First-principles data

Cu$_2$Co$_2$MoTa$_3$ (P4mm) | SevenNet-l3i5 (machine-learned potential) | volume 14.2 Å³/atom
Co$_2$RhIr$_3$Al$_4$ (Amm2) | MACE-MPA-0 (machine-learned potential) | energy of formation -0.55 eV/atom
Cu$_3$CaO$_4$ (Pm$\bar{3}$n) | DFT-r2SCAN | energy of formation -1.41 eV/atom
Fe$_7$Pd$_3$ (C2/m) | DFT-HSE06 | calculated band gap 0.00 eV